Simulation summary

Boltzmann equation in r²SCAN gives Ba4ZrN4 (barium zirconium nitride) (space group P-1) (temperature: 300) a BTE-calculated mean phonon thermal conductivity κph at 300 K using the r²SCAN functional of 1.06 W/(m K), a lowest directional κL at 300 K (r2SCAN, phonon BTE) of 0.93 W/(m K), a ratio of maximum to minimum directional lattice thermal conductivity at 300 K from the Boltzmann transport equation with the r2SCAN functional of 1.37, a mode-averaged phonon linewidth normalized by frequency at 300 K with the r2SCAN meta-GGA of 6.8 % and a relative coherence contribution to the lattice thermal conductivity at 300 K (r2SCAN) of 38 %.
r²SCAN gives SnTe3O8 (space group Ia-3) a magnetization M of 0.00 Bohr magnetons per atom.
r²SCAN+U+rVV10 predicts that RbFeSiO4 (space group P21) has a theoretical direct band gap of 3.30 eV and a theoretical band-gap energy (incl. SOC) of 3.30 eV.
HSE gives cadmium telluride (space group Pm-3n) a theoretical electronic band gap of 1.53 eV. Measurements on CdTe (F-43m) find a band gap of 1.45 eV (298 K).
r²SCANh gives rhombohedral BiAlO3 (space group R3c) a theoretical electronic band gap of 4.21 eV.
r²SCAN+rVV10 gives KBaCu2Sb2 (potassium barium copper antimonide) (space group Pnnm) a magnetization M of 0.00 Bohr magnetons per atom.
G0W0 with spin-orbit coupling predicts that LuBiO3 (lutetium bismuth oxide) (space group R3c) has a theoretical electronic band gap of 4.07 eV.
r²SCAN gives NaTiWCo2As3 (space group P3m1) a ρ of 7.13 g/cm^3, a decomposition energy (negative if stable) of 25 meV/atom and a cohesive energy (E_coh) of 4.46 eV per atom.
r²SCAN gives the Li-Mg-Hf compound LiMgHf (space group P4/nmm) an E_form of -0.01 eV per atom.
r²SCAN predicts that TiNbO3N (space group P1) has an E_form of -2.60 eV per atom.
Boltzmann equation in PET-MAD, on a structure that the potential relaxed and DFT didn't predicts that CuIn2AsTe2 (space group I-4m2) (temperature: 300) has a relative coherence contribution to the lattice thermal conductivity at 300 K (BTE, machine-learned potential) of 0.69 %, a 4ph share of the total scattering rate of heat-carrying phonons at 300 K (phonon BTE with an ML potential) of 18.1 %, a phonon MFP at 50% of cumulative κL at 300 K from the Boltzmann transport equation with an MLIP of 149.5 nm, a phonon thermal conductivity along a at 300 K from the BTE with MLIP force constants of 9.75 W/(m K), a b-axis lattice thermal conductivity at 300 K (machine-learned interatomic potential, phonon BTE) of 9.75 W/(m K) and a lattice thermal conductivity κL in the c direction at 300 K from the phonon BTE with a machine learning interatomic potential of 7.81 W/(m K).
r²SCAN gives Sc4SbSeBr4 (space group P3m1) an atomic volume of 26.6 Å³ per atom.
r²SCAN predicts that the Pd-Cu-Be compound Pd2Cu5Be5 (space group P4/mmm) has an E_form of -0.23 eV per atom.
r²SCAN gives AlCP2N3 (space group P21/m) an atomic volume of 10.5 Å³ per atom.
HSEsol predicts that B8 magnesium telluride has a theoretical electronic band gap of 1.49 eV. When MgTe (phase not stated) is measured, the band gap is 3.49 eV.
G0W0 with the Bethe-Salpeter equation (from r²SCAN) gives (B3P4H16)(BF4) (space group Cm) a theoretical Eg^opt (G0W0+BSE) of 7.00 eV, a lowest direct exciton energy (G0W0+BSE) of 7.03 eV and a theoretical exciton binding energy included in the optical gap of 1.59 eV.
rev-vdW-DF2 gives Lu2TiS5 (lutetium titanium sulfide) (space group C2/m) a ρ of 5.08 g/cm^3.
Boltzmann equation in PET-MAD, on a structure that the potential relaxed and DFT didn't predicts that Lu2Y2C3 (lutetium yttrium carbide) (space group I213) (temperature: 300) has an average lattice thermal conductivity at 300 K from the Boltzmann transport equation with a machine-learned potential of 1.70 W/(m K), a largest eigenvalue of the κl tensor at 300 K (MLIP + BTE) of 1.70 W/(m K), a Boltzmann-transport lattice thermal conductivity κl along the poorest-conducting direction at 300 K from a machine-learned force field of 1.70 W/(m K), a lattice thermal conductivity anisotropy ratio κ_max/κ_min at 300 K (BTE, machine-learned potential) of 1.00, a mean phonon thermal conductivity κph at 300 K for isotopically pure material (Boltzmann transport, machine-learned force field) of 1.70 W/(m K) and a phonon ⟨Γ/ω⟩ at 300 K (MLIP, BTE) of 4.28 %.
r²SCAN+rVV10 gives TeSe2O6 (space group Pa-3) an atomic volume of 16.9 Å³ per atom.
r²SCAN+U predicts that KNaNi2O4 (space group P21/c) (remark: the magnetic order is undecided) has a magnetization M of 0.00 Bohr magnetons per atom.
r²SCAN predicts that the (110) surface of magnesium germanium nitride (space group I-42d) has a γ_surf of 1.94 J/m2.
r²SCAN, of the electrons alone, at long wavelengths gives rhombohedral potassium niobate an optical birefringence of 0.097 and an index of refraction of 2.209. Experiment gives KNbO3 (Amm2) a refractive index of 2.2912 (single crystal, at 600 nm). Experiment gives KNbO3 (orthorhombic, Amm2) a size of the birefringence of 0.1789 (single crystal, at 532 nm).
r²SCAN predicts that Ti6Ge2N9 (space group R-3m) has an atomic volume of 10.3 Å³ per atom.
r²SCAN predicts that Hf3Si2 (hafnium silicide) (space group P4/mbm) has an E_form of -0.84 eV per atom.